Relaxed structures from a DFT study of the etch step (*Si)3SiBr + HCl(g) → (*Si)2SiBrCl + *SiH (HCl breaking the Si-Si back bond) on Si(111), with one Br on each top Si atom

They can include metastable forms, forms that only their symmetry keeps from distorting, and reference structures, such as a clean host or a free molecule. Many lattices were held, and may come from another functional. Learned potentials proposed many of the starting structures, and made any amorphous part.

A slab (9 Br, 1 Cl, 10 H and 54 Si atoms), relaxed in r2SCAN+rVV10 with the first 27 atoms held:
74
Lattice="11.531 0 0 -5.7655 9.9861 0 0 0 27.5" pbc="T T F"
H 1.922 1.11 6
H 5.765 1.11 6
H 9.609 1.11 6
H 0 4.438 6
H 3.844 4.438 6
H 7.687 4.438 6
H -1.922 7.767 6
H 1.922 7.767 6
H 5.766 7.767 6
Si 1.922 1.11 7.496
Si 5.765 1.11 7.496
Si 9.609 1.11 7.496
Si 0 4.438 7.496
Si 3.844 4.438 7.496
Si 7.687 4.438 7.496
Si -1.922 7.767 7.496
Si 1.922 7.767 7.496
Si 5.766 7.767 7.496
Si 0 0 8.28
Si 3.844 0 8.28
Si 7.687 0 8.28
Si -1.922 3.329 8.28
Si 1.922 3.329 8.28
Si 5.766 3.329 8.28
Si -3.844 6.657 8.28
Si 0 6.657 8.28
Si 3.844 6.657 8.28
Si 0.001 0 10.626
Si 3.845 0 10.627
Si 7.687 0.001 10.627
Si -1.921 3.329 10.628
Si 1.923 3.329 10.628
Si 5.766 3.329 10.628
Si -3.843 6.657 10.628
Si 0 6.658 10.628
Si 3.845 6.657 10.628
Si 0.001 2.219 11.412
Si 3.845 2.219 11.412
Si 7.689 2.219 11.412
Si -1.921 5.547 11.413
Si 1.923 5.548 11.413
Si 5.766 5.547 11.414
Si -3.843 8.877 11.411
Si 0.001 8.877 11.412
Si 3.845 8.877 11.411
Si 0.003 2.219 13.766
Si 3.847 2.219 13.766
Si 7.689 2.218 13.766
Si -1.919 5.549 13.767
Si 1.923 5.549 13.767
Si 5.77 5.547 13.769
Si -3.84 8.877 13.764
Si 0.002 8.877 13.765
Si 3.844 8.877 13.764
Si 1.925 1.109 14.531
Si 5.769 1.108 14.533
Si 9.612 1.109 14.532
Si 0.003 4.437 14.534
Si 3.846 4.439 14.528
Si 7.693 4.437 14.532
Si -1.919 7.767 14.534
Si 1.924 7.768 14.533
Si 5.768 7.768 14.526
Br 1.928 1.108 16.755
Br 5.769 1.11 16.756
Br 9.61 1.108 16.756
Br 0.002 4.435 16.757
Br 3.831 4.425 16.761
Br 7.693 4.431 16.76
Br -1.92 7.767 16.756
Br 1.927 7.766 16.756
Br 5.768 7.777 16.756
H 5.594 5.576 18.573
Cl 5.797 5.656 19.838

A slab (9 Br, 1 Cl, 10 H and 54 Si atoms), relaxed in r2SCAN+rVV10 with the first 27 atoms held:
74
Lattice="11.531 0 0 -5.7655 9.9861 0 0 0 27.5" pbc="T T F"
H 1.922 1.11 6
H 5.765 1.11 6
H 9.609 1.11 6
H 0 4.438 6
H 3.844 4.438 6
H 7.687 4.438 6
H -1.922 7.767 6
H 1.922 7.767 6
H 5.766 7.767 6
Si 1.922 1.11 7.496
Si 5.765 1.11 7.496
Si 9.609 1.11 7.496
Si 0 4.438 7.496
Si 3.844 4.438 7.496
Si 7.687 4.438 7.496
Si -1.922 7.767 7.496
Si 1.922 7.767 7.496
Si 5.766 7.767 7.496
Si 0 0 8.28
Si 3.844 0 8.28
Si 7.687 0 8.28
Si -1.922 3.329 8.28
Si 1.922 3.329 8.28
Si 5.766 3.329 8.28
Si -3.844 6.657 8.28
Si 0 6.657 8.28
Si 3.844 6.657 8.28
Si 1.909 3.321 10.646
Si 5.756 3.35 10.636
Si 9.595 3.315 10.626
Si 3.853 6.64 10.636
Si -3.784 6.693 10.564
Si 1.908 9.979 10.624
Si 5.746 9.98 10.626
Si 3.855 0.045 10.65
Si 0.042 6.644 10.651
Si 5.855 5.601 11.312
Si -0.018 2.207 11.428
Si 7.664 2.209 11.408
Si -1.913 5.547 11.359
Si -3.838 8.886 11.358
Si -0.006 8.873 11.429
Si 3.822 8.861 11.407
Si 3.828 2.268 11.507
Si 1.956 5.508 11.507
H 4.506 4.793 13.585
Si 5.8 5.555 13.633
Si -2.015 5.531 13.684
Si -3.907 8.791 13.683
Si -0.065 2.179 13.789
Si 7.62 2.17 13.761
Si -0.047 8.849 13.789
Si 3.771 8.835 13.76
Si 3.739 2.172 13.907
Si 1.838 5.479 13.908
Si 1.823 0.967 14.504
Si 9.538 1.063 14.536
Si -0.161 4.42 14.503
Si 7.645 4.387 14.49
Si -1.98 7.73 14.504
Si 5.698 7.735 14.486
Si 5.7 1.08 14.588
Si 1.864 7.722 14.587
Si 3.252 4.093 15.24
Cl 4.847 4.984 16.16
Br 1.792 0.587 16.683
Br 7.754 4.365 16.716
Br -0.514 4.595 16.68
Br -1.944 7.758 16.725
Br 5.723 7.845 16.711
Br 5.704 1.132 16.814
Br 9.54 1.067 16.762
Br 1.912 7.699 16.813
Br 2.436 3.63 17.271

A slab (9 Br, 1 Cl, 10 H and 54 Si atoms), relaxed in r2SCAN+rVV10 with the first 27 atoms held:
74
Lattice="11.531 0 0 -5.7655 9.9861 0 0 0 27.5" pbc="T T F"
H 1.922 1.11 6
H 5.765 1.11 6
H 9.609 1.11 6
H 0 4.438 6
H 3.844 4.438 6
H 7.687 4.438 6
H -1.922 7.767 6
H 1.922 7.767 6
H 5.766 7.767 6
Si 1.922 1.11 7.496
Si 5.765 1.11 7.496
Si 9.609 1.11 7.496
Si 0 4.438 7.496
Si 3.844 4.438 7.496
Si 7.687 4.438 7.496
Si -1.922 7.767 7.496
Si 1.922 7.767 7.496
Si 5.766 7.767 7.496
Si 0 0 8.28
Si 3.844 0 8.28
Si 7.687 0 8.28
Si -1.922 3.329 8.28
Si 1.922 3.329 8.28
Si 5.766 3.329 8.28
Si -3.844 6.657 8.28
Si 0 6.657 8.28
Si 3.844 6.657 8.28
Si 0.002 0 10.626
Si 3.845 -0.001 10.627
Si 7.688 0 10.628
Si -1.922 3.328 10.628
Si 1.923 3.327 10.627
Si 5.767 3.329 10.627
Si -3.843 6.657 10.628
Si 0 6.657 10.627
Si 3.844 6.657 10.626
Si 0.001 2.219 11.411
Si 3.846 2.219 11.411
Si 7.688 2.218 11.415
Si -1.921 5.546 11.413
Si 1.923 5.546 11.41
Si 5.766 5.547 11.413
Si -3.842 8.876 11.412
Si 0.002 8.876 11.413
Si 3.846 8.877 11.409
Si 0 2.215 13.764
Si 3.845 2.219 13.765
Si 7.689 2.218 13.77
Si -1.921 5.545 13.767
Si 1.923 5.543 13.762
Si 5.768 5.547 13.767
Si -3.843 8.874 13.765
Si 0.002 8.873 13.768
Si 3.844 8.873 13.763
Si 1.924 1.107 14.529
Si 5.766 1.107 14.531
Si 9.611 1.104 14.531
Si 0.002 4.433 14.531
Si 3.846 4.437 14.531
Si 7.69 4.437 14.536
Si -1.921 7.764 14.532
Si 1.924 7.761 14.528
Si 5.767 7.765 14.532
Br 1.922 1.107 16.754
Br 5.771 1.11 16.763
Br 9.617 1.107 16.755
Br 0.004 4.437 16.754
Br 3.841 4.437 16.754
Br 7.691 4.441 16.76
Br -1.924 7.765 16.756
Br 1.928 7.762 16.751
Br 5.766 7.76 16.756
H 5.617 0.96 20.117
Cl 5.71 1.055 21.389

A slab (9 Br, 1 Cl, 10 H and 54 Si atoms), relaxed in r2SCAN+rVV10 with the first 27 atoms held:
74
Lattice="11.531 0 0 -5.7655 9.9861 0 0 0 27.5" pbc="T T F"
H 1.922 1.11 6
H 5.765 1.11 6
H 9.609 1.11 6
H 0 4.438 6
H 3.844 4.438 6
H 7.687 4.438 6
H -1.922 7.767 6
H 1.922 7.767 6
H 5.766 7.767 6
Si 1.922 1.11 7.496
Si 5.765 1.11 7.496
Si 9.609 1.11 7.496
Si 0 4.438 7.496
Si 3.844 4.438 7.496
Si 7.687 4.438 7.496
Si -1.922 7.767 7.496
Si 1.922 7.767 7.496
Si 5.766 7.767 7.496
Si 0 0 8.28
Si 3.844 0 8.28
Si 7.687 0 8.28
Si -1.922 3.329 8.28
Si 1.922 3.329 8.28
Si 5.766 3.329 8.28
Si -3.844 6.657 8.28
Si 0 6.657 8.28
Si 3.844 6.657 8.28
Si 3.844 -0.001 10.627
Si 7.687 -0.001 10.627
Si -1.921 3.328 10.627
Si 1.922 3.327 10.627
Si 5.767 3.328 10.627
Si -3.843 6.657 10.628
Si 0 6.656 10.627
Si 3.844 6.657 10.627
Si -5.765 9.985 10.626
Si 0.001 2.217 11.412
Si 3.845 2.218 11.411
Si 7.688 2.218 11.413
Si -1.921 5.546 11.412
Si 1.924 5.545 11.411
Si 5.766 5.546 11.413
Si -3.843 8.876 11.412
Si 0 8.875 11.412
Si 3.845 8.876 11.41
Si 0 2.214 13.766
Si 3.844 2.217 13.765
Si 7.688 2.215 13.766
Si -1.921 5.545 13.766
Si 1.923 5.544 13.764
Si 5.767 5.546 13.766
Si -3.843 8.873 13.765
Si 0.001 8.874 13.765
Si 3.843 8.871 13.763
Si 1.924 1.106 14.53
Si 5.766 1.105 14.531
Si 9.61 1.104 14.53
Si 0.001 4.434 14.53
Si 3.845 4.435 14.53
Si 7.689 4.435 14.53
Si -1.921 7.764 14.53
Si 1.922 7.762 14.53
Si 5.767 7.765 14.532
Br 1.922 1.104 16.755
Br 5.768 1.107 16.756
Br 9.613 1.109 16.757
Br 0.002 4.436 16.756
Br 3.847 4.434 16.755
Br 7.689 4.435 16.756
Br -1.922 7.765 16.756
Br 1.932 7.768 16.752
Br 5.755 7.772 16.756
Cl 3.777 8.925 19.844
H 3.909 7.878 20.567

A slab (9 Br, 1 Cl, 10 H and 54 Si atoms), relaxed in r2SCAN+rVV10 with the first 27 atoms held:
74
Lattice="11.531 0 0 -5.7655 9.9861 0 0 0 27.5" pbc="T T F"
H 1.922 1.11 6
H 5.765 1.11 6
H 9.609 1.11 6
H 0 4.438 6
H 3.844 4.438 6
H 7.687 4.438 6
H -1.922 7.767 6
H 1.922 7.767 6
H 5.766 7.767 6
Si 1.922 1.11 7.496
Si 5.765 1.11 7.496
Si 9.609 1.11 7.496
Si 0 4.438 7.496
Si 3.844 4.438 7.496
Si 7.687 4.438 7.496
Si -1.922 7.767 7.496
Si 1.922 7.767 7.496
Si 5.766 7.767 7.496
Si 0 0 8.28
Si 3.844 0 8.28
Si 7.687 0 8.28
Si -1.922 3.329 8.28
Si 1.922 3.329 8.28
Si 5.766 3.329 8.28
Si -3.844 6.657 8.28
Si 0 6.657 8.28
Si 3.844 6.657 8.28
Si 0.002 0 10.626
Si 3.845 0 10.627
Si 7.687 0 10.627
Si -1.921 3.328 10.627
Si 1.923 3.329 10.627
Si 5.767 3.329 10.627
Si -3.843 6.657 10.627
Si 0 6.658 10.627
Si 3.844 6.658 10.627
Si 0.001 2.219 11.411
Si 3.845 2.219 11.41
Si 7.688 2.218 11.412
Si -1.921 5.546 11.412
Si 1.923 5.547 11.411
Si 5.766 5.548 11.413
Si -3.842 8.877 11.41
Si 0.001 8.876 11.414
Si 3.845 8.877 11.409
Si 0.001 2.216 13.764
Si 3.845 2.217 13.763
Si 7.688 2.215 13.765
Si -1.92 5.547 13.765
Si 1.922 5.546 13.764
Si 5.767 5.547 13.767
Si -3.84 8.876 13.763
Si 0.001 8.876 13.768
Si 3.842 8.875 13.763
Si 1.924 1.108 14.531
Si 5.766 1.108 14.535
Si 9.611 1.107 14.531
Si 0.001 4.434 14.532
Si 3.844 4.436 14.526
Si 7.691 4.435 14.526
Si -1.92 7.765 14.534
Si 1.923 7.764 14.534
Si 5.767 7.768 14.523
Br 1.923 1.108 16.754
Br 5.769 1.114 16.758
Br 9.612 1.11 16.755
Br 0.002 4.44 16.755
Br 3.835 4.431 16.755
Br 7.706 4.426 16.756
Br -1.923 7.763 16.758
Br 1.932 7.766 16.757
Br 5.77 7.791 16.753
H 5.802 5.592 18.528
Cl 5.783 5.551 19.811

A slab (9 Br, 1 Cl, 10 H and 54 Si atoms), relaxed in r2SCAN+rVV10 with the first 27 atoms held:
74
Lattice="11.531 0 0 -5.7655 9.9861 0 0 0 27.5" pbc="T T F"
H 1.922 1.11 6
H 5.765 1.11 6
H 9.609 1.11 6
H 0 4.438 6
H 3.844 4.438 6
H 7.687 4.438 6
H -1.922 7.767 6
H 1.922 7.767 6
H 5.766 7.767 6
Si 1.922 1.11 7.496
Si 5.765 1.11 7.496
Si 9.609 1.11 7.496
Si 0 4.438 7.496
Si 3.844 4.438 7.496
Si 7.687 4.438 7.496
Si -1.922 7.767 7.496
Si 1.922 7.767 7.496
Si 5.766 7.767 7.496
Si 0 0 8.28
Si 3.844 0 8.28
Si 7.687 0 8.28
Si -1.922 3.329 8.28
Si 1.922 3.329 8.28
Si 5.766 3.329 8.28
Si -3.844 6.657 8.28
Si 0 6.657 8.28
Si 3.844 6.657 8.28
Si -0.005 0.02 10.627
Si 7.692 0.018 10.627
Si -1.924 3.344 10.624
Si 1.943 3.329 10.636
Si 5.741 3.325 10.636
Si 3.845 6.673 10.646
Si -1.924 9.913 10.564
Si 0.034 6.625 10.651
Si 7.653 6.624 10.651
Si 3.842 2.111 11.311
Si 0.002 2.247 11.406
Si 7.684 2.245 11.408
Si -1.922 5.556 11.428
Si -3.851 8.865 11.358
Si 0.005 8.867 11.358
Si 3.845 8.897 11.431
Si 1.975 5.538 11.509
Si 5.714 5.535 11.509
Si 3.849 2.189 13.632
H 3.856 3.691 13.58
Si -3.803 8.977 13.684
Si -0.032 8.969 13.683
Si -0.003 2.308 13.759
Si 7.691 2.304 13.761
Si -1.922 5.605 13.788
Si 3.846 8.957 13.794
Si 1.943 5.659 13.911
Si 5.753 5.666 13.911
Si 1.911 1.186 14.486
Si 5.781 1.176 14.488
Si 9.611 1.199 14.535
Si -1.919 7.839 14.503
Si 1.856 7.92 14.509
Si 5.841 7.927 14.51
Si 0.011 4.515 14.586
Si 7.679 4.513 14.588
Si 3.849 5.127 15.251
Cl 3.865 3.297 16.162
Br 1.826 1.107 16.711
Br 5.859 1.086 16.713
Br -1.918 7.789 16.724
Br 1.533 8.127 16.687
Br 6.166 8.132 16.689
Br 9.611 1.187 16.761
Br 0.048 4.482 16.812
Br 7.638 4.478 16.814
Br 3.845 6.058 17.286

A slab (9 Br, 1 Cl, 10 H and 54 Si atoms), relaxed in r2SCAN+rVV10 with the first 27 atoms held:
74
Lattice="11.531 0 0 -5.7655 9.9861 0 0 0 27.5" pbc="T T F"
H 1.922 1.11 6
H 5.766 1.11 6
H 9.609 1.11 6
H 0 4.438 6
H 3.844 4.438 6
H 7.687 4.438 6
H -1.922 7.767 6
H 1.922 7.767 6
H 5.766 7.767 6
Si 1.922 1.11 7.496
Si 5.766 1.11 7.496
Si 9.609 1.11 7.496
Si 0 4.438 7.496
Si 3.844 4.438 7.496
Si 7.687 4.438 7.496
Si -1.922 7.767 7.496
Si 1.922 7.767 7.496
Si 5.766 7.767 7.496
Si 0 0 8.28
Si 3.844 0 8.28
Si 7.687 0 8.28
Si -1.922 3.329 8.28
Si 1.922 3.329 8.28
Si 5.766 3.329 8.28
Si -3.844 6.658 8.28
Si 0 6.658 8.28
Si 3.844 6.658 8.28
Si 3.834 0.042 10.649
Si -1.908 3.316 10.628
Si 1.933 3.347 10.636
Si 5.781 3.32 10.645
Si 3.834 6.639 10.636
Si 7.646 6.644 10.65
Si -0.058 6.691 10.564
Si -5.752 9.979 10.623
Si 1.941 9.981 10.628
Si 1.834 5.599 11.314
Si 0.025 2.209 11.408
Si 7.707 2.209 11.433
Si -1.929 5.548 11.36
Si -3.836 8.872 11.426
Si -0.003 8.884 11.36
Si 3.866 8.861 11.408
Si 3.863 2.265 11.504
Si 5.735 5.508 11.504
H 3.194 4.814 13.589
Si 1.892 5.565 13.635
Si -1.823 5.534 13.687
Si 0.063 8.798 13.687
Si 0.071 2.176 13.762
Si 7.756 2.181 13.797
Si 3.917 8.837 13.762
Si -3.798 8.851 13.786
Si 3.951 2.175 13.903
Si 5.856 5.479 13.903
Si 5.866 0.971 14.51
Si 9.686 1.066 14.539
Si 0.052 4.394 14.492
Si 7.857 4.423 14.51
Si -1.863 7.735 14.506
Si 1.989 7.743 14.493
Si 1.992 1.083 14.585
Si 5.825 7.722 14.585
Si 4.437 4.096 15.225
Cl 2.863 4.998 16.168
Br 5.893 0.569 16.685
Br -0.051 4.369 16.718
Br 8.217 4.61 16.685
Br -1.915 7.768 16.727
Br 1.961 7.844 16.719
Br 1.988 1.135 16.811
Br 9.68 1.071 16.765
Br 5.777 7.699 16.811
Br 5.275 3.614 17.24
